Computed values

PBEsol+DMFT gives Ge6NbNi6 (P6/mmm) a largest long-lived d-shell local moment in the paramagnetic state of 0.202 Bohr magnetons, an instantaneous d-shell moment (maximum over sites) of 1.739 Bohr magnetons and a mass enhancement factor of 1.258. PBEsol+DMFT predicts that MoSe2 (C2/m) has a largest long-lived d-shell local moment in the paramagnetic state of 0.000 Bohr magnetons, an instantaneous d-shell moment (maximum over sites) of 1.734 Bohr magnetons and a mass enhancement factor of 1.061. PBEsol+DMFT gives NbS3SeSn (P3m1) a largest long-lived d-shell local moment in the paramagnetic state of 0.211 Bohr magnetons, an instantaneous d-shell moment (maximum over sites) of 1.699 Bohr magnetons and a mass enhancement factor of 1.164. PBEsol+DMFT gives Hf2O8TaTi (C222) a largest long-lived d-shell local moment in the paramagnetic state of 0.937 Bohr magnetons and an instantaneous d-shell moment (maximum over sites) of 1.326 Bohr magnetons. PBEsol+DMFT gives IrMoO6Ru (P3m1) ((0001)-plane biaxial strain: -1.2%) a largest long-lived d-shell local moment in the paramagnetic state of 1.799 Bohr magnetons and an instantaneous d-shell moment (maximum over sites) of 2.149 Bohr magnetons. PBEsol+DMFT gives Mn3P4 (Immm) a largest long-lived d-shell local moment in the paramagnetic state of 3.491 Bohr magnetons and an instantaneous d-shell moment (maximum over sites) of 3.649 Bohr magnetons. PBEsol+DMFT predicts that Al2Ni (I4/mcm) has a largest long-lived d-shell local moment in the paramagnetic state of 0.006 Bohr magnetons, an instantaneous d-shell moment (maximum over sites) of 0.945 Bohr magnetons and a mass enhancement factor of 1.060. PBEsol+DMFT gives Mo4SSe6Te (Cm) a largest long-lived d-shell local moment in the paramagnetic state of 0.000 Bohr magnetons and an instantaneous d-shell moment (maximum over sites) of 1.760 Bohr magnetons. PBEsol+DMFT predicts that Al2Fe6Ga3In (Cm) has a largest long-lived d-shell local moment in the paramagnetic state of 1.584 Bohr magnetons, an instantaneous d-shell moment (maximum over sites) of 2.150 Bohr magnetons and a mass enhancement factor of 4.254. PBEsol+DMFT predicts that NiCoGe (I4mm) has a largest long-lived d-shell local moment in the paramagnetic state of 0.362 Bohr magnetons, an instantaneous d-shell moment (maximum over sites) of 1.426 Bohr magnetons and a mass enhancement factor of 1.572. PBEsol+DMFT gives CrMoPt6 (P4/mmm) ((100)-plane biaxial strain: +3%, cell clamped out of plane) a largest long-lived d-shell local moment in the paramagnetic state of 4.140 Bohr magnetons and an instantaneous d-shell moment (maximum over sites) of 4.258 Bohr magnetons. PBEsol+DMFT gives Ca2N3Ru2 (C2/m) a largest long-lived d-shell local moment in the paramagnetic state of 0.132 Bohr magnetons, an instantaneous d-shell moment (maximum over sites) of 1.597 Bohr magnetons and a mass enhancement factor of 1.143. PBEsol+DMFT gives Co3Cr (I4/mmm) ((001)-plane biaxial strain: +0.5%) a largest long-lived d-shell local moment in the paramagnetic state of 0.482 Bohr magnetons, an instantaneous d-shell moment (maximum over sites) of 2.071 Bohr magnetons and a mass enhancement factor of 1.651. PBEsol+DMFT gives Fe2MoPt3 (P4/mmm) ((001)-plane biaxial strain: -0.8%) a largest long-lived d-shell local moment in the paramagnetic state of 2.517 Bohr magnetons and an instantaneous d-shell moment (maximum over sites) of 2.765 Bohr magnetons. PBEsol+DMFT gives HfInRhRu (P4/nmm) a largest long-lived d-shell local moment in the paramagnetic state of 0.047 Bohr magnetons, an instantaneous d-shell moment (maximum over sites) of 1.443 Bohr magnetons and a mass enhancement factor of 1.086. PBEsol+DMFT gives Ga2Mn (I4/mmm) a largest long-lived d-shell local moment in the paramagnetic state of 1.307 Bohr magnetons, an instantaneous d-shell moment (maximum over sites) of 2.311 Bohr magnetons and a mass enhancement factor of 2.548.